Computed values

Crystal  Space group  Theory  Cell volume per atom [Å^3/atom]
intermetallic RuRhAl4  Cmmm  SevenNet-l3i5 (machine-learned potential)  14
InGaSe3  C2/m  rVV10  27
intermetallic Mg5PdCu4  P4/mmm  PBEsol  15
intermetallic Ti7PtAg4  C2/m  PET-OMat-S (machine-learned potential)  17
intermetallic V4Al5  I4/mmm  PBEsol  14
MgZnO2 (magnesium zinc oxide)  Pmmn  PET-OMAD-S+D3(BJ) (machine-learned potential)  9
intermetallic Nb6Mn5Ru  Immm  r2SCAN  14
ZrNbNiP (zirconium niobium nickel phosphide)  P21/m  r2SCAN+rVV10  15
intermetallic Ta6SnAu  Pm-3  HSE06  18
BaSrGa6AlIn  Imm2  PET-OMat-S (machine-learned potential)  24
Pb2CGe  R3m  PBEsol  25
SnGeB4O6F4  Cm  r2SCAN+rVV10  10